Calculated properties

Compound & Symmetry & System & Method & Remark & Result \\
\hline
orthorhombic TiS3 & Cmcm, No. 63 & +1.5% isotropic strain within the (010) plane & r2SCAN+D3(BJ) & - & lowest q = 0 optical phonon frequency ν_opt (minus sign if imaginary) 72.89 cm⁻¹ \\
hexagonal CaPtAs & P-6m2, No. 187 & - & BLYP & doubtful & Fermi-surface average of v_F 5.950 10⁵ m/s \\